Simulation summary

As measured, unstrained ZrN (NaCl type, Fm-3m) has a band gap of 0 eV (a metal, no gap).
Q: What does vdW-DF3-opt1 give for rock-salt zirconium nitride (+1.5% uniaxial strain along [111])?
A: The theoretical energy band gap is 0.00 eV.

Task: estimate the GGA-PBEsol result for HgMgO₂ (No. 166).
Answer: static dielectric constant κ 8.7

Q: What does HISS give for HfPd₆Zn (No. 123) (-0.75% biaxial strain in the (001) plane)?
A: The average volume per atom is 15.2 A^3/atom.

Task: estimate the SevenNet-0+D3(BJ) (machine-learned potential) result for Cs2TeO4 (I-42m) (remark: without LO-TO splitting).
Answer: maximum zone-center phonon frequency (no LO-TO splitting) 753 cm-1

Q: What does GGA-PBEsol give for Cd₂GaLiS₄ (No. 121) (+1.5% biaxial strain in the (001) plane) (remark: without LO-TO splitting)?
A: The maximum zone-center phonon frequency (no LO-TO splitting) is 340 cm-1.

Q: What does HSE06 hybrid DFT give for BrCl₄IRb₂Se (No. 107) (+2.4% biaxial strain in the (110) plane)?
A: The theoretical energy band gap is 2.47 eV.

Q: What does r2SCAN meta-GGA give for NaZnAsO4 (I-4)?
A: The electron band mass is 0.45 m₀.

Task: estimate the r2SCAN meta-GGA result for BaNaO₆WY (No. 216).
Answer: theoretical energy band gap 2.96 eV

Task: estimate the GW (G0W0 from PBEsol) result for CsInO₂ (No. 166) (on the lattice of RbInO2).
Answer: theoretical energy band gap 3.78 eV

Measurements on Mn2B (I4/mcm) find a = 5.149, c = 4.209 Å (tetragonal) and a density of 7.18 g/cm³ (tetragonal, theoretical density).
Task: estimate the r2SCAN meta-GGA result for dimanganese boride (No. 140).
Answer: unit-cell parameter a 5.022 angstrom, cell parameter along the c axis 4.070 angstrom, crystal density 7.811 g/cm³, mean nearest-neighbour distance 2.110 angstrom, shortest bond length from B to its first coordination sphere 2.035 angstrom and d_max from B to its first coordination shell 2.147 angstrom

Q: What does HISS give for SrAg2PbCl6 (R-3) (at 3 GPa)?
A: The theoretical energy band gap is 4.91 eV.

Task: estimate the optB88-vdW result for cadmium selenide (No. 136) (+3.6% shear strain between [110] and [001]).
Answer: strain energy Es 1.205 meV atom⁻¹ and shear stress component 0.343 GPa

Q: What does r2SCAN-L give for O₄PtRu (No. 65)?
A: The average volume per atom is 10.9 A^3/atom.

Q: What does GGA-PBEsol give for AgCa₂InS₄ (No. 8)?
A: The lowest ω_opt(Γ) (< 0 if imaginary) is 44.03 cm-1.

Task: estimate the rVV10 result for HfZrSnS6 (R3).
Answer: average volume per atom 23.4 A^3/atom

Q: What does HSE06 hybrid DFT give for TiNH (F-43m) (+3% shear strain between [001] and [110]) (remark: without LO-TO splitting)?
A: The maximum zone-center phonon frequency (no LO-TO splitting) is 1244 cm-1.

Q: What does GGA-PBEsol give for BeSe₄Zn₃ (No. 121)?
A: The lowest ω_opt(Γ) (< 0 if imaginary) is 75.82 cm-1.

Q: What does Tersoff (force field) give for GeSi₃ (No. 156) (+2.4% biaxial strain in the (0001) plane, other dimensions held)?
A: The strain energy Es is 16.21 meV atom⁻¹ and the average in-plane stress (σxx + σyy)/2 (tensile > 0) is 4.983 GPa.

Task: estimate the r2SCAN+D3(BJ)-ATM result for elpasolite AlH₆K₂Li (at 4.5 GPa) (remark: without LO-TO splitting).
Answer: maximum zone-center phonon frequency (no LO-TO splitting) 1636 cm-1

Task: estimate the GGA-PBEsol result for AlN₂Sc (No. 123) (+1.2% biaxial strain in the (001) plane) (remark: without LO-TO splitting).
Answer: maximum zone-center phonon frequency (no LO-TO splitting) 639 cm-1

Q: What does r2SCAN meta-GGA give for MgSr₄Te₅ (No. 139)?
A: The formation energy is -1.78 eV per atom.

Task: estimate the GGA-PBEsol result for Ag₂SbTi (No. 123) (remark: without LO-TO splitting).
Answer: maximum zone-center phonon frequency (no LO-TO splitting) 239 cm-1

Task: estimate the r2SCAN meta-GGA result for CdMg₂Se₂Te (No. 9).
Answer: electron band mass 0.19 m₀

Task: estimate the HISS result for AlGaS₂Se (No. 8).
Answer: average volume per atom 22.9 A^3/atom

Q: What does HSE12s give for CuGaTiZn (No. 47) (on the lattice of TiAuZnGa)?
A: The theoretical energy band gap is 0.00 eV.

Q: What does GGA-PBEsol give for NbSe₄Zr (No. 119) (-1.5% uniaxial strain along [001])?
A: The electrical resistivity at 300 K is 124.5 micro-ohm cm.

Task: estimate the GAM result for Cd2HgZn2Te5 (R3m).
Answer: average volume per atom 35.9 A^3/atom

Q: What does SevenNet-0 (machine-learned potential) give for CoCuPd₈ (No. 65) (at 9 GPa) (remark: without LO-TO splitting)?
A: The maximum zone-center phonon frequency (no LO-TO splitting) is 242 cm-1.

Q: What does HSE06 hybrid DFT give for Ag₃Ge (No. 221)?
A: The formation energy is 0.12 eV per atom.

Experimentally, Cd3Cl3P (phase not stated) has an optical gap of 2.7 eV (UV-visible absorption).
Q: What does RS-DDH give for Cd₃Cl₃P (No. 6)?
A: The theoretical energy band gap is 2.85 eV.

Task: estimate the GGA-PBEsol result for Mg₃PbSSe₃ (No. 25) (remark: doubtful).
Answer: direction-averaged hole mass mh (harmonic mean) 0.559 m₀

Task: estimate the LAK result for TeO3 (R-3c) (-1.2% biaxial strain in the (0001) plane).
Answer: strain energy Es 2.304 meV atom⁻¹ and average in-plane stress (σxx + σyy)/2 (tensile > 0) -1.936 GPa